{"compound": "Ga7P3As2Sb2", "space_group": "Cm", "system": "neutral P vacancy (site 2 of 3), 42-atom cell, from the pure elements", "method": "r²SCAN", "formation energy [eV]": 2.39}
{"compound": "monoclinic Ca2Ir2InSn3(0 1 0) surface", "space_group": "Cm", "system": "4.3 Å film", "method": "HSE12s", "density of states within about 0.2 eV of the Fermi level [states/eV per atom]": 0.456}
{"compound": "trigonal V2W3CN4", "space_group": "P3m1", "system": "neutral vanadium-on-W antisite defect (site 3 of 3), 40-atom cell, from the pure elements", "method": "BEEF-vdW", "remark": "doubtful: it includes the strain energy of another functional's geometry", "formation energy [eV]": -2.77}
{"compound": "tetragonal CaScSb(0 0 1) surface", "space_group": "I4/mmm", "system": "16.0 Å film", "method": "GGA-PBEsol", "calculated band gap [eV]": 0.00}